First-principles data

With r2SCAN with a full core hole, we obtain for a random O atom in a-InGaZnO$_{4}$ model prepared by cooling at 270 K/ps (in the absence of defects) (remark: such values missed their lab check; a learned potential made the glass) an arithmetic mean of the oxygen K-edge onsets of 32 sites (defined at 0.25 Mb, 1 eV spectral broadening, energy axis calibrated with the measured ZnO peak) of 531.92 eV, an O K-edge onset (σ = 0.25 Mb, 1 eV broadening, calibrated to expt. ZnO peak, min. of 32 sites) of 530.68 eV, an O K-edge onset (σ = 0.25 Mb, 1 eV broadening, calibrated to expt. ZnO peak, max. of 32 sites) of 532.78 eV, a standard deviation (1σ) of the O K-edge absorption onset over 32 sites of 0.48 eV, a site-averaged oxygen K-edge X-ray absorption onset for the 5 atoms bound to 2 indium and 1 gallium (taken at 0.25 Mb after 1 eV broadening and calibration to the experimental peak of ZnO) of 531.68 eV and a site-averaged oxygen K-edge X-ray absorption onset for the 3 atoms bound to 1 indium and 2 gallium (taken at 0.25 Mb after 1 eV broadening and calibration to the experimental peak of ZnO) of 532.39 eV.